Computed values

[r2SCAN+rVV10] Pbcn ZrO₂ (111) slab in vacuum (5 cation layers), indices w.r.t. 5.0×5.6×5.2 Å cell, O swapped for 2 F on both sides, 2× per side per 48 Å² (remark: not checked against measurements; the Pbcn crystal isn't quite a minimum; the k-mesh can miss a band edge): Eea relative to the bulk conduction-band edge (mean of both sides) = 3.90 eV
[one-shot HSE06 on r2SCAN+rVV10 orbitals and geometries] isolated slab with 6 metal-atom layers built from bulk P21/c HfO₂ in the (001) orientation, pristine surfaces, ε_biaxial = +1.5% (remark: not checked against measurements; the k-mesh can miss a band edge): Eea relative to the bulk conduction-band edge (mean of both sides) = 2.67 eV
[r2SCAN+rVV10] Pca2_1 Hf₀.₅Zr₀.₅O₂ (110) slab in vacuum (5 cation layers), polar axis along c, alternating Hf and Zr planes, clean surfaces (remark: not checked against measurements; the k-mesh can miss a band edge): bulk-referenced EA on the higher-vacuum-level side of the slab = 1.84 eV, depth of the bulk conduction band minimum below vacuum on the lower-vacuum-level side = 1.58 eV